First-principles data

We ran an optimally tuned hybrid (PBE-based, with a spin-orbit correction) on K₂PtTe₂ (Immm) and found that its calculated lowest direct band gap minus fundamental band gap from the optimally tuned hybrid is 0.78 eV.